DFT results

With DD-PBE0 on HSE06 geometries, we obtain for a Mg-for-Si substitution adjacent to a C-for-O substitution in α-quartz SiO2 (charge 0, spin 1, about C1 symmetry, nucleus: O with 2 Si at 1.62 Å, 2.97 Å from the atom with the most spin) (remark: the ground state is unsure) a ¹⁷O isotropic hyperfine coupling constant of -7.90 MHz, an anisotropic ¹⁷O hyperfine coupling constant b (A∥ = a + 2b) of -0.97 MHz, an oxygen-17 quadrupole coupling constant (QCC) of -6.08 MHz and a net unpaired spin inside the atomic Voronoi polyhedron of 0.014 electrons.